DFT results

At the RPBE on rescaled r2SCAN geometries level, a freestanding NW (wire axis ∥ [10-10], D = 0.74 nm) of Al3Pd2 (No. 164) (20 atoms/cell, cell formula Al12Pd8, 300 K, I ∥ wire axis) (remark: not checked against measurements; partly reconstructed from the ideal cut; a lower structure may have been missed; very sensitive to the Fermi level) shows a ballistic conductance of 2.45 G₀, a ballistic conductance per unit area of 0.424 ×10¹⁵ S/m², a ballistic conductance per unit area relative to bulk of 0.757 and a (σ/τ)/(σ/τ)_bulk at equal constant τ of 0.369.